Computed values

fluorosilane in P21/c, no. 14 (shear strain of +1.5% between the [001] and [010] directions) was studied in r2SCAN+D4 (remark: doubtful), where its hole mass (harmonic mean over directions) equals 2.441 m_e.

Within r²SCAN, Sr3PtIn3Sn2 in P-62m is found to have a density of states within about 0.2 eV of the Fermi level of 0.372 states/eV per atom.

Within HSE06+D3, ZrSn2S2Se4 in Cm, no. 8 (under 4 GPa) is found to have a volume of 22.8 Å³/atom.

Within PBEsol, MgNi6Ga in P4/mmm, no. 123 (keeping the MgPt6Ga lattice) is found to have a net moment of 0.27 μB/atom.

FeRh2Al3 in P4/mmm, no. 123 (shear strain of +5.4% between the [100] and [001] directions) was studied in HSE12s, where its calculated band gap equals 0.00 eV.

Within LDA, RhGa2 in P4/mmm, no. 123 is found to have an energy of formation of -0.46 eV/atom.

Within SevenNet-l3i5 (machine-learned potential), CrMoO6 in P4/mmm, no. 123 is found to have a volume of 13.6 Å³/atom.

Ca2MgS3 in P-3m1, no. 164 was studied in PBEsol (remark: without LO-TO splitting), where its top optical phonon equals 342 cm-1.

Within PBEsol, Ti2N2S in Cmc21 (-1% uniaxial strain along [001]) (remark: without LO-TO splitting) is found to have a top optical phonon of 775 cm-1.

Within rVV10, C13H17F2N5O2Pt in P-1, no. 2 is found to have a shear modulus (Hill average) of 5.28 GPa, a Young's modulus (Hill average) of 14.05 GPa and a Poisson's ratio (Hill average) of 0.330.

TiSnPtSe6 in P3m1, no. 156 (uniaxially strained by +2% along [1-100]) was studied in r2SCAN+D3(BJ), where its reflectance at 589 nm equals 44.54 %, its refractive index at 589 nm equals 3.832, its extinction coefficient at 589 nm equals 2.071, its refractive index at 193 nm equals 2.250 and its extinction coefficient at 193 nm equals 2.000.

InGa2 in I4/mmm, no. 139 (biaxially strained by +3% in the (001) plane, cell otherwise fixed) was studied in PBEsol (remark: doubtful: the k-mesh, or the interpolation on it, may be too coarse), where its energy relative to the unstrained cell equals 13.03 meV/atom and its mean in-plane stress, positive in tension equals 2.954 GPa.